Ge on Ga's site next to Mn on Ga's site in wurtzite GaN (space group P63mc) (in its lowest form at each charge) was studied in r²SCAN (remark: not checked against measurements), where its relaxation volume ΔV$_{rel}$ of the +1 charge state, Fermi energy at the valence band edge equals 0.8 Å³, its charge-state +1 relaxation volume, Fermi level pinned to the conduction band edge equals 6.5 Å³, its strain derivative of the defect formation energy, dE_f/dε, for biaxial tension in the (001) plane, q = +1, E$_{F}$ at the VBM equals -102 meV/%, its strain derivative of the defect formation energy for uniaxial stress along [100] (tensile strain positive), charge state +1, E$_{F}$ at the VBM, minimum over defect orientations equals -43 meV/% and its max ∂E$_{form}$/∂ε for [100] uniaxial stress, tension positive, maximum taken over orientations, charge state q = +1, ε$_{F}$ = VBM equals -26 meV/%.
Within HSE, the aluminum–nitrogen complex (Al$_\text{Si}$–N$_\text{O}$) in sinoite (Si$_{2}$N$_{2}$O) (lowest-energy structure taken separately for each charge) (remark: the pair may not be bound; not checked against measurements) is found to have a relaxation volume ΔV$_{rel}$ of the -2 charge state, Fermi energy at the valence band edge of 11.4 Å³, a charge-state -2 relaxation volume, Fermi level pinned to the conduction band edge of -7.2 Å³, a strain derivative of the defect formation energy, dE_f/dε, for biaxial tension in the (001) plane, q = -2, E$_{F}$ at the VBM of -209 meV/% and a rate of change of formation energy with axial tensile strain, stress applied along [100] only, charge -2, electron chemical potential at the valence band maximum of -146 meV/%.
Interstitial S in theta-Al2O3 (space group C2/m) (in the lowest form on its migration path) was studied in r²SCAN (remark: not checked against measurements), where its relaxation volume ΔV$_{rel}$ of the -2 charge state, Fermi energy at the valence band edge equals 18.6 Å³ and its charge-state -2 relaxation volume, Fermi level pinned to the conduction band edge equals 4.2 Å³.
Within r²SCAN, vanadium replacing aluminum in rhombohedral perovskite AlLaO$_{3}$ (lowest-energy structure taken separately for each charge) (remark: rough, as the host's stress is far from linear; not checked against measurements) is found to have a relaxation volume in charge state 0 of 6.2 Å³.
Within r²SCAN, an interstitial phosphorus atom (P$_\text{i}$) in Cu$_{2}$O (space group #224) (ground-state configuration along the migration path) (remark: a rival form or path lies close; not checked against measurements) is found to have a relaxation volume ΔV$_{rel}$ of the +1 charge state, Fermi energy at the valence band edge of 12.0 Å³ and a charge-state +1 relaxation volume, Fermi level pinned to the conduction band edge of 14.9 Å³.
Sc on Ge's site in rutile GeO2 (space group P42/mnm) (in its lowest form at each charge) was studied in HSEsol (remark: not checked against measurements), where its relaxation volume ΔV$_{rel}$ of the -1 charge state, Fermi energy at the valence band edge equals 8.7 Å³, its charge-state -1 relaxation volume, Fermi level pinned to the conduction band edge equals 0.4 Å³, its strain derivative of the defect formation energy, dE_f/dε, for biaxial tension in the (001) plane, q = -1, E$_{F}$ at the VBM equals -157 meV/% and its rate of change of formation energy with axial tensile strain, stress applied along [100] only, charge -1, electron chemical potential at the valence band maximum equals -41 meV/%.
Within HSE, an interstitial tantalum atom (Ta$_\text{i}$) in c-BAs (ground-state configuration along the migration path) (remark: a rival form or path lies close; not checked against measurements) is found to have a relaxation volume in charge state 0 of 23.1 Å³.
Within r²SCAN, F bound to the C vacancy in W$_{2}$C (space group #162) (lowest-energy C site, F coordinated by 6 W and 1 C) (remark: rough, from a coarse k-mesh) is found to have an Ω$_{rel}$ of 4.6 Å³.
Within HSE, Ag on In's site in bixbyite In2O3 (space group Ia-3) (in its lowest form at each charge) (remark: not checked against measurements) is found to have a relaxation volume ΔV$_{rel}$ of the -1 charge state, Fermi energy at the valence band edge of 4.1 Å³ and a charge-state -1 relaxation volume, Fermi level pinned to the conduction band edge of -1.8 Å³.
The lithium–sulfur complex (Li$_\text{Ga}$–S$_\text{O}$) in β-Ga$_{2}$O$_{3}$ (lowest-energy structure taken separately for each charge) was studied in HSE (remark: not checked against measurements), where its relaxation volume in charge state 0 equals 8.1 Å³, its slope of the defect formation energy versus biaxial strain in the (001) plane (tensile positive) for charge state 0 equals -89 meV/% and its strain coefficient of the formation energy for uniaxial stress along [100], tension positive, charge state q = 0 equals -55 meV/%.
Within r²SCAN, the nitrogen–strontium complex (N$_\text{O}$–Sr$_\text{Hf}$) in HfO$_{2}$ (space group #29) (lowest-energy structure taken separately for each charge) (remark: not checked against measurements) is found to have a relaxation volume ΔV$_{rel}$ of the +1 charge state, Fermi energy at the valence band edge of 18.5 Å³, a charge-state +1 relaxation volume, Fermi level pinned to the conduction band edge of 20.2 Å³, a strain derivative of the defect formation energy, dE_f/dε, for biaxial tension in the (001) plane, q = +1, E$_{F}$ at the VBM of -393 meV/% and a rate of change of formation energy with axial tensile strain, stress applied along [100] only, charge +1, electron chemical potential at the valence band maximum of -54 meV/%.
Within HSE, the boron–hafnium complex (B$_\text{Al}$–Hf$_\text{Al}$) in wurtzite AlN (space group #186) (lowest-energy structure taken separately for each charge) (remark: not checked against measurements) is found to have a relaxation volume ΔV$_{rel}$ of the +1 charge state, Fermi energy at the valence band edge of -2.6 Å³, a charge-state +1 relaxation volume, Fermi level pinned to the conduction band edge of 4.4 Å³, a strain derivative of the defect formation energy, dE_f/dε, for biaxial tension in the (001) plane, q = +1, E$_{F}$ at the VBM of 94 meV/%, a strain derivative of the defect formation energy for uniaxial stress along [100] (tensile strain positive), charge state +1, E$_{F}$ at the VBM, minimum over defect orientations of 21 meV/% and a max ∂E$_{form}$/∂ε for [100] uniaxial stress, tension positive, maximum taken over orientations, charge state q = +1, ε$_{F}$ = VBM of 41 meV/%.